Calculated properties

Formula; Space group; System; Method; Remark; Result
monoclinic HfO2; P21/c; Sc on Hf's site next to a vacancy of O, on the O site with 4 Hf neighbours at a mean 2.20 Å, net spin 1 μB at charge 0 and 0 μB at charge -1, in a metastable form at charge 0; HISS; "the host also self-traps holes; such values missed their lab check"; "vertical PL energy, valence band hole captured by the defect at q = -1 3.60 eV; optical ionization energy (vertical) for hole detrapping from charge 0 5.70 eV"
HZO; Pc; Hf vacancy defect, spin-polarized, total moment 1 μB at charge state -1 and 0 μB at charge state -2; HISS; "the host also self-traps holes; such values missed their lab check"; "vertical PL energy, valence band hole captured by the defect at q = -2 0.77 eV; optical ionization energy (vertical) for hole detrapping from charge -1 4.13 eV"
bixbyite indium oxide; Ia3̄; Ca incorporated on the In sublattice, In site type: 6 × O at mean 2.18 Å, spin polarization 1 μB at q = 0 and 0 μB at q = -1; DD-r2SCAN; "the same atoms are lower as another defect; such values missed their lab check"; vertical photoluminescence energy for electron capture at charge 0 1.00 eV
rutile (titanium dioxide); -; F incorporated on the O sublattice, spin-polarized, total moment 0 μB at charge state +1 and 1 μB at charge state 0; HSE06 hybrid DFT; "depends on the cell's size; the host also self-traps holes; such energies were too low in their lab check"; vertical PL energy, valence band hole captured by the defect at q = 0 2.06 eV
beta-gallium oxide; -; defect pair of Hf incorporated on the Ga sublattice and an O vacancy defect, on a 6-coordinated Ga (⟨Ga–O⟩ = 2.00 Å) and a 4-coordinated O (⟨O–Ga⟩ = 2.01 Å), M = 1 μB (q = +2) and 0 μB (q = +1), metastable structure at q = +2, +1; HSE06 hybrid DFT; "one charge is never the lowest (negative U); the pair isn't bound at some charges; the host also self-traps holes; such energies were too low in their lab check"; "vertical PL energy, valence band hole captured by the defect at q = +1 1.05 eV; optical ionization energy (vertical) for hole detrapping from charge +2 3.50 eV"
alpha-alumina; R3̄c; interstitial Cu atom, total spin moment of 1 μB in the 0 charge state and 0 μB in the -1 charge state, with a metastable structure in the 0 charge state; DD-r2SCAN; "one charge is never the lowest (negative U); such values missed their lab check"; "vertical photoluminescence energy for electron capture at charge 0 0.12 eV; vertical defect-to-conduction-band transition energy, initial charge -1 4.81 eV; vertical PL energy, valence band hole captured by the defect at q = -1 5.34 eV; optical ionization energy (vertical) for hole detrapping from charge 0 10.03 eV"
gallium nitride; -; interstitial Fe atom, spin-polarized, total moment 4 μB at charge state +2 and 3 μB at charge state +1; r2SCAN meta-GGA; such energies were too low in their lab check; "vertical photoluminescence energy for electron capture at charge +2 0.41 eV; vertical defect-to-conduction-band transition energy, initial charge +1 1.82 eV; vertical PL energy, valence band hole captured by the defect at q = +1 0.55 eV; optical ionization energy (vertical) for hole detrapping from charge +2 1.95 eV"
zinc-blende SiGe; F-43m; Cu on Si's site, an ordered alloy, net spin 0 μB at charge -1 and 1 μB at charge -2; r2SCAN meta-GGA; "the spin is unsure; such energies were too low in their lab check"; "vertical photoluminescence energy for electron capture at charge -1 0.16 eV; vertical defect-to-conduction-band transition energy, initial charge -2 0.27 eV; vertical PL energy, valence band hole captured by the defect at q = -2 0.51 eV; optical ionization energy (vertical) for hole detrapping from charge -1 0.61 eV"
magnesium oxide; -; Os incorporated on the Mg sublattice, spin-polarized, total moment 3 μB at charge state +3 and 2 μB at charge state +2; HSE06 hybrid DFT; such energies were too low in their lab check; "vertical photoluminescence energy for electron capture at charge +3 3.97 eV; vertical defect-to-conduction-band transition energy, initial charge +2 6.22 eV; vertical PL energy, valence band hole captured by the defect at q = +2 0.32 eV; optical ionization energy (vertical) for hole detrapping from charge +3 2.57 eV"
4H-SiC; P63mc; Mg on Si's site next to Mg on Si's site, on the hexagonal site of Si and the quasi-cubic site of Si, net spin 3 μB at charge -1 and 2 μB at charge -2, in a metastable form at charge -2; HSE06 hybrid DFT; "the spin is unsure; the pair isn't bound at some charges; such energies were too low in their lab check"; "vertical photoluminescence energy for electron capture at charge -1 1.65 eV; vertical defect-to-conduction-band transition energy, initial charge -2 2.37 eV; vertical PL energy, valence band hole captured by the defect at q = -2 0.77 eV; optical ionization energy (vertical) for hole detrapping from charge -1 1.49 eV"
wurtzite AlN; P63mc; P on Al's site, net spin 1 μB at charge -1 and 0 μB at charge -2; DD-r2SCAN; "one charge is never the lowest (negative U); such values missed their lab check"; "vertical photoluminescence energy for electron capture at charge -1 0.56 eV; vertical defect-to-conduction-band transition energy, initial charge -2 2.52 eV; vertical PL energy, valence band hole captured by the defect at q = -2 4.13 eV; optical ionization energy (vertical) for hole detrapping from charge -1 6.09 eV"
m-zirconia; -; interstitial N atom, spin-polarized, total moment 1 μB at charge state -2 and 0 μB at charge state -3; HISS; "one charge is never the lowest (negative U); the host also self-traps holes; such values missed their lab check"; "vertical PL energy, valence band hole captured by the defect at q = -3 1.64 eV; optical ionization energy (vertical) for hole detrapping from charge -2 5.40 eV"